With DD-RSH-CAM, we obtain for a substitutional potassium impurity at the silicon site (K$_{Si}$) in zircon-type ZrSiO$_{4}$ a d$_{min}$(K–O), q = 0 of 2.30 Å, a potassium displacement from the lattice site in the 0 charge state of 1.08 Å, a d$_{min}$(K–O), q = -1 of 2.28 Å, a potassium displacement from the lattice site in the -1 charge state of 0.90 Å, a d$_{min}$(K–O), q = -3 of 2.18 Å and a potassium displacement from the lattice site in the -3 charge state of 1.00 Å.